Computed values

Q: What does GGA-PBEsol give for a (010) thin film of Ni$_5$Si (t ≈ 11 Å, outermost Ni atoms replaced with Cu)?
A: The mean nearest-neighbour distance is 2.403 angstrom, the thickness t measured between outermost atomic centres is 9.763 angstrom and the first-neighbor distance from a substitutional site to the film's host atoms is 2.417 angstrom.

Q: What does r²SCAN give for a CuSiAsS(11$\bar{2}$0) slab (space group #160) (9.4 Å slab)?
A: The mean nearest-neighbour distance is 2.211 angstrom, the separation of the film's two opposite outermost atomic planes is 8.149 angstrom and the minimum interatomic distance is 2.073 angstrom.

Task: estimate the r²SCAN result for an In$_4$AlP$_2$Sb$_3$(100) slab (space group #5) (14.6 Å slab).
Answer: mean nearest-neighbour distance 2.582 angstrom, separation of the film's two opposite outermost atomic planes 14.87 angstrom and minimum interatomic distance 2.386 angstrom

Task: estimate the r²SCAN result for the (100) surface of Sc4GeS3 (space group I4/mmm) (7.8 Å film).
Answer: mean nearest-neighbour distance 2.572 angstrom, separation of the film's two opposite outermost atomic planes 5.731 angstrom and minimum interatomic distance 2.481 angstrom

Q: What does r²SCAN give for a ScZr$_4$In(010) slab (space group #65) (21.2 Å slab)?
A: The mean nearest-neighbour distance is 3.097 angstrom, the separation of the film's two opposite outermost atomic planes is 18.93 angstrom and the minimum interatomic distance is 3.096 angstrom.

Q: What does HSE give for an AgZnPO$_4$(100) slab (space group #82) (7.7 Å slab)?
A: The mean nearest-neighbour distance is 1.687 angstrom, the separation of the film's two opposite outermost atomic planes is 7.151 angstrom and the minimum interatomic distance is 1.498 angstrom.

Task: estimate the r²SCAN result for a Ni$_6$In$_2$N(111) slab (space group #225) (13.0 Å slab).
Answer: mean nearest-neighbour distance 2.056 angstrom, separation of the film's two opposite outermost atomic planes 11.58 angstrom and minimum interatomic distance 1.844 angstrom

Q: What does r²SCAN give for a Ta$_4$Rh$_5$In(110) slab (space group #123) (4.1 Å slab)?
A: The mean nearest-neighbour distance is 2.630 angstrom, the separation of the film's two opposite outermost atomic planes is 2.293 angstrom and the minimum interatomic distance is 2.539 angstrom.

Q: What does HSE give for the (001) surface of CuWO4 (space group P21/c) (10.5 Å film) (remark: not the ground state)?
A: The mean nearest-neighbour distance is 1.813 angstrom, the separation of the film's two opposite outermost atomic planes is 9.992 angstrom and the minimum interatomic distance is 1.754 angstrom.

Task: estimate the GGA-PBEsol result for a BaS$_2$(010) slab (space group #15) (7.0 Å slab).
Answer: mean nearest-neighbour distance 2.420 angstrom, separation of the film's two opposite outermost atomic planes 5.516 angstrom and minimum interatomic distance 2.084 angstrom

Task: estimate the r²SCAN result for a RhSn$_4$(001) slab (space group #142) (5.8 Å slab).
Answer: mean nearest-neighbour distance 2.734 angstrom, separation of the film's two opposite outermost atomic planes 2.866 angstrom and minimum interatomic distance 2.734 angstrom

Task: estimate the HSE result for a BaZnO$_2$(100) slab (space group #33) (12.6 Å slab).
Answer: mean nearest-neighbour distance 2.058 angstrom, separation of the film's two opposite outermost atomic planes 12.27 angstrom and minimum interatomic distance 1.876 angstrom

Q: What does HSE give for the (100) surface of MgZnO2 (space group P-4m2) (8.1 Å film)?
A: The mean nearest-neighbour distance is 1.921 angstrom, the separation of the film's two opposite outermost atomic planes is 6.457 angstrom and the minimum interatomic distance is 1.860 angstrom.

Task: estimate the GGA-PBEsol result for a (11$\bar{2}$0) thin film of RbCrVCl$_6$ (t ≈ 9 Å, outermost Cl atoms replaced with Br).
Answer: mean nearest-neighbour distance 2.456 angstrom, thickness t measured between outermost atomic centres 9.201 angstrom and first-neighbor distance from a substitutional site to the film's host atoms 2.393 angstrom

Q: What does r²SCAN give for a TiIrZnGa(110) slab (space group #216) (12.9 Å slab)?
A: The mean nearest-neighbour distance is 2.575 angstrom, the separation of the film's two opposite outermost atomic planes is 11.95 angstrom and the minimum interatomic distance is 2.464 angstrom.

Q: What does r²SCAN give for the (101) surface of MnNi2Ga3 (space group P4/mmm) (10.5 Å film)?
A: The mean nearest-neighbour distance is 2.476 angstrom, the separation of the film's two opposite outermost atomic planes is 9.784 angstrom and the minimum interatomic distance is 2.363 angstrom.

Task: estimate the GGA-PBEsol result for a Ru$_3$Co$_2$(10$\bar{1}$0) slab (space group #164) (6.8 Å slab).
Answer: mean nearest-neighbour distance 2.475 angstrom, separation of the film's two opposite outermost atomic planes 5.268 angstrom and minimum interatomic distance 2.375 angstrom

Q: What does r²SCAN give for a VPd$_2$Au$_2$(110) slab (space group #139) (7.8 Å slab)?
A: The mean nearest-neighbour distance is 2.636 angstrom, the separation of the film's two opposite outermost atomic planes is 6.196 angstrom and the minimum interatomic distance is 2.438 angstrom.

Task: estimate the r²SCAN result for a TaNb$_2$Si$_6$(001) slab (space group #21) (13.1 Å slab).
Answer: mean nearest-neighbour distance 2.567 angstrom, separation of the film's two opposite outermost atomic planes 11.03 angstrom and minimum interatomic distance 2.537 angstrom

Task: estimate the r2SCAN+D3(BJ) result for a 2D form of Ni$_2$SnTe$_2$ (space group #194) (thickness 1 layer).
Answer: mean nearest-neighbour distance 2.548 angstrom, thickness t measured between outermost atomic centres 5.317 angstrom and unit-cell edge length a 3.788 angstrom

Task: estimate the GGA-PBEsol result for a La$_2$RuFeSi$_4$(010) slab (space group #38) (10.5 Å slab).
Answer: mean nearest-neighbour distance 2.502 angstrom, separation of the film's two opposite outermost atomic planes 8.810 angstrom and minimum interatomic distance 2.262 angstrom

Task: estimate the r²SCAN result for the (11-20) surface of MgBeSe2 (space group P3m1) (5.8 Å film).
Answer: mean nearest-neighbour distance 2.268 angstrom, separation of the film's two opposite outermost atomic planes 4.407 angstrom and minimum interatomic distance 2.145 angstrom

Task: estimate the r²SCAN result for a Mg$_3$Pd$_4$Al$_2$(0001) slab (space group #164) (8.4 Å slab).
Answer: mean nearest-neighbour distance 2.625 angstrom, separation of the film's two opposite outermost atomic planes 7.130 angstrom and minimum interatomic distance 2.546 angstrom

Q: What does r²SCAN give for the (11-20) surface of Sc2C (space group R-3m) (13.2 Å film)?
A: The mean nearest-neighbour distance is 2.202 angstrom, the separation of the film's two opposite outermost atomic planes is 11.47 angstrom and the minimum interatomic distance is 2.125 angstrom.

Q: What does r²SCAN give for the (100) surface of GeSiC2 (space group Ama2) (13.2 Å film)?
A: The mean nearest-neighbour distance is 1.710 angstrom, the separation of the film's two opposite outermost atomic planes is 13.09 angstrom and the minimum interatomic distance is 1.272 angstrom.

Q: What does r²SCAN give for a Zr$_6$SnBi$_2$(10$\bar{1}$0) slab (space group #189) (20.0 Å slab)?
A: The mean nearest-neighbour distance is 2.933 angstrom, the separation of the film's two opposite outermost atomic planes is 18.18 angstrom and the minimum interatomic distance is 2.813 angstrom.

Task: estimate the GGA-PBEsol result for a FeCo$_4$Ni$_2$(11$\bar{2}$0) slab (space group #160) (6.1 Å slab).
Answer: mean nearest-neighbour distance 2.359 angstrom, separation of the film's two opposite outermost atomic planes 5.014 angstrom and minimum interatomic distance 2.318 angstrom

Task: estimate the HSE result for the (11-20) surface of RbK2I3 (space group P-3m1) (12.6 Å film).
Answer: mean nearest-neighbour distance 3.525 angstrom, separation of the film's two opposite outermost atomic planes 10.27 angstrom and minimum interatomic distance 3.446 angstrom

Q: What does GGA-PBEsol give for a (100) film of Sr2RhCuO6 (about 10 Å thick, with S for the outermost O)?
A: The mean nearest-neighbour distance is 2.033 angstrom, the thickness t measured between outermost atomic centres is 11.82 angstrom and the first-neighbor distance from a substitutional site to the film's host atoms is 2.080 angstrom.

Task: estimate the r²SCAN result for the (0001) surface of Ag7Cu2 (space group R-3) (13.6 Å film).
Answer: mean nearest-neighbour distance 2.754 angstrom, separation of the film's two opposite outermost atomic planes 11.28 angstrom and minimum interatomic distance 2.749 angstrom

Task: estimate the r²SCAN result for the (11-20) surface of TiTaNb2C3 (space group R3m) (6.2 Å film).
Answer: mean nearest-neighbour distance 2.047 angstrom, separation of the film's two opposite outermost atomic planes 4.640 angstrom and minimum interatomic distance 1.976 angstrom

Q: What does r²SCAN give for a Cr$_4$SnS$_8$(001) slab (space group #216) (10.0 Å slab)?
A: The mean nearest-neighbour distance is 2.360 angstrom, the separation of the film's two opposite outermost atomic planes is 7.918 angstrom and the minimum interatomic distance is 2.277 angstrom.